Computed values

crystal	case	method	remark	result
a-InGaZnO₄ (low density, 4.75 g/cc)	O vacancy holding one H (charge 0; as H on metal; the missing O was bonded to 1 In, 1 Ga and 1 Zn; nearest metals Zn at 1.7 Å, Ga at 1.9 Å, In at 2.8 Å, Ga at 3.2 Å and Zn at 3.7 Å)	LAK on r2SCAN geometries	not checked against measurements; a learned potential made the glass; it may ionize in a larger cell; this form is never the stable one in HSE06	standard deviation of the whole ESR pattern from In, Ga and H hyperfine splittings 435.4 mT; standard deviation of the whole ESR pattern from In, Ga and H hyperfine splittings (without the nucleus that adds most) 41.9 mT; participation ratio of the spin (as a share of a cell of about 170 atoms) 0.045
amorphous indium gallium zinc oxide with an atomic ratio of In:Ga:Zn = 1:1:2	interstitial H (charge 0; as H on metal; nearest metals Zn at 1.8 Å, Zn at 1.8 Å, Ga at 2.5 Å, Zn at 2.9 Å and Zn at 3.0 Å)	r2SCAN	not checked against measurements; a learned potential made the glass; the structure isn't a minimum in HSE06; this form is never the stable one in HSE06	standard deviation of the whole ESR pattern from In, Ga and H hyperfine splittings 14.1 mT; standard deviation of the whole ESR pattern from In, Ga and H hyperfine splittings (without the nucleus that adds most) 2.6 mT; participation ratio of the spin (as a share of a cell of about 160 atoms) 0.050